DFT results

threefold-coordinated oxygen vacancy adjacent to Ti and Mg in HfO₂ at Δμ(O) = −2 eV was studied in VASP (PBEsol, Makov-Payne) (remark: Fermi level 2 eV below the conduction edge), where its defect formation energy (DFE) equals 1.81 eV.

ZrO₂ with a vacant four-coordinated site next to titanium and lanthanum under Δμ(O) = −4.15 eV conditions was studied in VASP (PBEsol, Makov-Payne) (remark: Fermi level 2 eV below the conduction edge), where its defect formation energy (DFE) equals 1.61 eV.